Calculated properties

[BEEF-vdW] intermetallic RhCo2Ni3Al6 in #99: electronic density of states near the Fermi level (within about 0.4 eV) = 0.446 states/eV per atom, spin polarization near the Fermi level = 6.24 %, maximum site-projected spin moment = 0.265 μB